Calculated properties

Crystal & Case & Theory & Remark & Log10 of the rate constant of crossing the barrier in s⁻¹ (100 °C) & Log10 of the rate constant of crossing the barrier in s⁻¹ (200 °C) & Log10 of the rate constant of crossing the barrier in s⁻¹ (300 °C) & Log10 of the rate constant of crossing the barrier in s⁻¹ (400 °C) \\
\hline
a-SiO$_{2}$ with 4.1 OH/nm² & reaction O-H* + O-GaMe2* → (O)2GaMe* + CH4 (later ligand exchange; following O-H* + GaMe3 → O-GaMe2* + CH4; the grafted Ga is bonded to one O and one OH of the surface), 1.45 nm² supercell & transition-state theory on ωB97M-V//r2SCAN+rVV10 with a CCSD(T) cluster correction & r2SCAN+rVV10 missed its lab check on barriers; one patch of a glass that a learned potential made & -5.0 & -1.2 & 1.3 & 3.0 \\